Simulation summary

crystal  system  theory  remark  result
non-crystalline SiO2 with 4.1 surface OH groups per square nanometer  reaction C8H11O2Si* + H2 → C8H12O2Si + H* at a full inhibitor layer of trimethoxy(phenyl)silane (bound by SiPh(OMe)3 + H* → SiC8H11O2* + CH4O; 2.1 per nm²), supercell area 1.45 nm², p_gas = 10 Pa  transition-state theory on r²SCAN+rVV10  this method missed its lab check on layers' densities and losses; one patch of a glass that a learned potential made; the slab has a lower form  Arrhenius activation energy referenced to the adsorbed state at 250 °C 2.54 eV; base-10 logarithm of the Arrhenius A factor for reaction from the adsorbed precursor state in s⁻¹ at 250 °C 9.1; log10 of the forward rate constant from the adsorbed state (s⁻¹) at 250 °C -15.4; log10 of the back-reaction rate constant in s⁻¹ at 250 °C -0.3; Ea for desorption of the gaseous product (Arrhenius, 250 °C) 0.65 eV; log10 of the pre-exponential factor for product desorption in s⁻¹ at 250 °C 18.9
amorphous Si3N4 with 4.3 NH2 and 4.3 NH per nm², carrying the product of RuO4 → RuO4* (with new covalent bonds)  reaction RuO2(μ-O)2* + H2 → (RuO2(μ-O)2·H2)* (with its H-H bond parted), supercell area 1.16 nm², p_gas = 10 Pa  transition-state theory on optB88-vdW//r²SCAN+rVV10  not checked against measurements; a spin crossing wasn't calculated; its edge-sharing tetrahedra may be unusually reactive; one patch of a glass that a learned potential made; the precursor's own reaction is doubtful; the slab has a lower form  Arrhenius activation energy referenced to the adsorbed state at 250 °C 0.58 eV; log10 of the forward rate constant from the adsorbed state (s⁻¹) at 250 °C 4.7; log10 of the back-reaction rate constant in s⁻¹ at 250 °C -8.4; log10 γ (γ = reaction probability per collision) at 250 °C -8.0